First-principles data

ωB97M-V//r²SCAN+rVV10 gives the reaction Si-H* + Si(OEt)4 → Si-Si(OEt)3* + EtOH (ligand exchange on a hydrogen-ended surface) on 2×1-reconstructed Si(100) with each dimer atom terminated by one H (surface cell area 1.18 nm²) (remark: not checked against measurements) an adsorption energy before reaction (negative if bound) of -0.69 eV, an E(separated products) − E(separated reactants) of 0.65 eV, an energy change from the separated reactants to the separated products, at the energetically preferred site found of 0.58 eV, a pre-desorption reaction energy, from separated reactants to adsorbed products of 0.23 eV and a desorption energy of the gaseous product of 0.42 eV. ωB97M-V//r²SCAN+rVV10 gives the reaction SiHCl(g) + H* → SiH2Cl* (insertion in a surface bond) at a surface Si atom on H-covered 4H-SiC(11-20) (surface cell area 1.07 nm²) (remark: not checked against measurements) an adsorption energy before reaction (negative if bound) of -0.67 eV and an energy of reaction, from isolated reactants to product of -1.91 eV. r²SCAN+rVV10 predicts that the reaction OH* + aniline → NHPh* + H2O (surface group's replacement) on hydroxylated (001) surface of anatase TiO2, bearing 4.7 terminal OH groups per square nanometre (surface cell area 1.28 nm²) (remark: not checked against measurements) has an adsorption energy before reaction (negative if bound) of -1.07 eV, an E(separated products) − E(separated reactants) of 0.42 eV, a pre-desorption reaction energy, from separated reactants to adsorbed products of -0.04 eV and a desorption energy of the gaseous product of 0.46 eV. HSE06-D3(BJ)//r²SCAN+rVV10 with a ωB97M-V cluster correction gives the etch step (*GeH)(*Si)2SiH + HF(g) → (*GeH)(*Si)SiHF + *SiH (HF breaking the Si-Si back bond) on Si0.5Ge0.5(100)-2×1 with one H saturating the dangling bond of each dimer atom (reactant geometry at Si: r(Si–H) = 1.49, r(Si–Si) = 2.35 and 2.36, r(Si–Ge) = 2.46 Å, scissile bond 2.36 Å, A_cell = 1.22 nm²) (remark: not checked against measurements; one random arrangement of the alloy) a reactant adsorption energy (negative if bound) of -0.20 eV and a ΔE_rxn from isolated reactants to product of -0.65 eV. r²SCAN+rVV10 predicts that the reaction AsH3(g) → AsH2* + H* (dissociative adsorption) at the two atoms of one dimer (bare Si and bare Si) on clean Si(001)-(2×1) with one P substituted at the closest like top-layer site that is not bonded to the reaction site (surface cell area 2.36 nm²) (remark: not checked against measurements; the adsorbed state is at another site) has an adsorption energy before reaction (negative if bound) of -1.03 eV. ωB97M-V//r²SCAN+rVV10 predicts that the reaction O-GaMe2* + N2O → O-GaMe(OMe)* + N2 (oxidant's insertion; following O-H* + GaMe3 → O-GaMe2* + CH4; the grafted Ga is bonded to one O and one OH of the surface) on hydroxylated (010) surface of β-Ga2O3 with terminal and bridging OH densities of 5.8 and 5.8 nm⁻², respectively (surface cell area 1.37 nm²) (remark: not checked against measurements) has an adsorption energy before reaction (negative if bound) of -0.41 eV, an E(separated products) − E(separated reactants) of -3.36 eV, an energy change from the separated reactants to the separated products, at the energetically preferred site found of -3.99 eV, a pre-desorption reaction energy, from separated reactants to adsorbed products of -3.57 eV and a desorption energy of the gaseous product of 0.21 eV. r²SCAN+rVV10 predicts that the etch step (*O)3Si(SH) + HF(g) → (*O)3SiF + H2S(g) (HF replacing SH) on α-cristobalite SiO2(101) with 4.9 single silanols per nm² (1.63 nm² cell) (remark: not checked against measurements) has a reactant adsorption energy (negative if bound) of -0.55 eV, a net energy change from isolated reactants to isolated products of -0.74 eV, a rxn energy (sep. reactants → sep. products, best site found) of -0.84 eV, an energy change on forming the adsorbed products from the separated reactants of -1.01 eV and a desorption energy of the gas-phase product of 0.26 eV. r²SCAN+rVV10 predicts that the ligand transfer O* + MoF6 → O-MoF5* + F*, which hands F to a top Zn atom (originally bonded to 3 O) on bare wurtzite ZnO(10-10) (1.34 nm² cell) (remark: not checked against measurements) has an adsorption energy before reaction (negative if bound) of -2.39 eV and a reaction energy referenced to the separated reactants of -2.08 eV. HSE06-D3(BJ)//r²SCAN+rVV10 with a ωB97M-V cluster correction gives the etch step (*N)2SnF2 + HCl(g) → (*N)SnClF2 + *NH (HCl breaking the Sn-N back bond; once the site has reacted with 1 HF; Sn in place of the reacting Si atom; the site also has a dative bond to *NH2) on NH2/NH-terminated β-Si3N4(0001) (6.0 NH2/nm², 6.0 NH/nm²) (1.50 nm² supercell) (remark: not checked against measurements; a lower adsorbed state, with the proton already passed, may exist; a proton is already shared or passed in the adsorbed state) a reactant adsorption energy (negative if bound) of -0.91 eV. HSE06-D3(BJ)//r²SCAN+rVV10 predicts that the reaction AlCl3(g) + H* → AlCl2* + HCl(g) (exchange with a surface group; the molecule's Cl atom bonds to the surface group's H atom, and the rest of the molecule stays on the surface) at a surface N adatom on H-covered AlN(0001)-(2×2) surface with N adatoms (surface cell area 1.00 nm²) (remark: not checked against measurements) has an adsorption energy before reaction (negative if bound) of -2.27 eV and an E(separated products) − E(separated reactants) of -0.18 eV. rev-vdW-DF2//r²SCAN+rVV10 gives the etch step (*Ge)(*GeH)2GeH + HF(g) → (*Ge)(*GeH)2GeF + H2(g) (HF replacing H) on hydrogen-terminated germanium (110) with one Ge-H bond per top-layer atom (1.36 nm² supercell) (remark: not checked against measurements) a reactant adsorption energy (negative if bound) of -0.14 eV, a net energy change from isolated reactants to isolated products of -0.44 eV, an energy change on forming the adsorbed products from the separated reactants of -0.50 eV and a desorption energy of the gas-phase product of 0.06 eV. ωB97M-V//r²SCAN+rVV10 gives the reaction MoO2Cl2 → MoO2Cl* + Cl* (dissociative adsorption) on bare hexagonal La2O3(0001) (surface cell area 1.20 nm²) (remark: not checked against measurements) an adsorption energy before reaction (negative if bound) of -2.52 eV and an energy of reaction, from isolated reactants to product of -3.09 eV. ωB97M-V//r²SCAN+rVV10 predicts that the etch step HF(g) → F (on 1 Hf) + H (on 1 O) (HF splitting its H-F bond, starting over Hf and O) on adsorbate-free amorphous HfO2 (surface unit cell of 1.19 nm²) (remark: not checked against measurements; one patch of a glass that a learned potential made) has an adsorption energy before reaction (negative if bound) of -0.47 eV and a reaction energy referenced to the separated reactants of -2.45 eV. RPBE//r²SCAN+rVV10 predicts that the ligand transfer F* + Sn(acac)2 → acac* + SnF(acac), which hands acac to a top Al atom (originally bonded to 4 F and 2 O) on amorphous AlOF (1.39 nm² cell) (remark: not checked against measurements; one site of one small amorphous model; the starting site has a lower form) has an adsorption energy before reaction (negative if bound) of 0.32 eV, an energy of the adsorbed product state with respect to the separated reactants of 2.67 eV and an energy of reaction from isolated reactants to desorbed products, with the surface in its most stable structure found of -0.31 eV. r²SCAN+rVV10 predicts that the reaction Ge2H6(g) → GeH3* + GeH3* (dissociative adsorption; GeH3 goes to the Si atom and GeH3 to the As atom) at the two atoms of one dimer (bare Si and bare As) on otherwise H-terminated Si(001)-(2×1) (surface cell area 2.36 nm²) (remark: not checked against measurements) has an adsorption energy before reaction (negative if bound) of -0.41 eV and an energy of reaction, from isolated reactants to product of -0.53 eV. ωB97M-V//r²SCAN+rVV10 predicts that the etch step *Al + *OH + HF(g) → *Al-F + H2O(g) (HF turning OH into H2O) on hydroxylated α-Al2O3(0001), with 5.1 terminal OH and 5.1 bridging OH per nm² (surface unit cell of 1.37 nm²) (remark: not checked against measurements) has an adsorption energy before reaction (negative if bound) of -0.80 eV, an energy of reaction between the separated reactants and the separated products of -0.50 eV, an energy of the adsorbed product state with respect to the separated reactants of -1.41 eV and a product desorption energy of 0.91 eV. ωB97M-V//r²SCAN+rVV10 predicts that the ligand transfer F* + AlCl(CH3)2 → CH3* + AlFCl(CH3), which hands CH3 to a top Zr atom (originally bonded to 6 F; already with 2 CH3 in place of as many F) on β-ZrF4 (100) facet (surface unit cell of 1.54 nm²) (remark: not checked against measurements) has an adsorption energy before reaction (negative if bound) of -1.62 eV, an energy of the adsorbed product state with respect to the separated reactants of 0.66 eV and an energy of reaction from isolated reactants to desorbed products, with the surface in its most stable structure found of 1.11 eV. HSE06-D3(BJ)//r²SCAN+rVV10 gives the reaction GeH4(g) + Cl* → H* + GeH3Cl(g) (exchange with a surface group; the two bonds swap partners) at a surface Sn atom next to Ge on Ge(001)-(2×1)-Cl surface (surface cell area 2.56 nm²) (remark: not checked against measurements) an adsorption energy before reaction (negative if bound) of -0.23 eV, an E(separated products) − E(separated reactants) of 0.20 eV, a pre-desorption reaction energy, from separated reactants to adsorbed products of -0.08 eV and a desorption energy of the gaseous product of 0.27 eV. rev-vdW-DF2//r²SCAN+rVV10 predicts that the ligand transfer F* + SiCl4 → Cl* + SiFCl3, which hands Cl to a top Al atom (originally bonded to 6 F; already with 2 Cl in place of as many F) on α-AlF3(01-12), six-coordinated site (surface unit cell of 1.92 nm²) (remark: not checked against measurements) has an adsorption energy before reaction (negative if bound) of -0.50 eV. rev-vdW-DF2//r²SCAN+rVV10 predicts that the reaction In(CH3)3(g) + H* → In(CH3)2* + CH4(g) (exchange with a surface group; the molecule's C atom bonds to the surface group's H atom, and the rest of the molecule stays on the surface) at a surface N atom on H-covered GaN(000-1) (H on three top atoms in four, 1.05 nm² cell) (remark: not checked against measurements) has an adsorption energy before reaction (negative if bound) of -1.53 eV, an E(separated products) − E(separated reactants) of -1.16 eV, a pre-desorption reaction energy, from separated reactants to adsorbed products of -1.34 eV and a desorption energy of the gaseous product of 0.18 eV.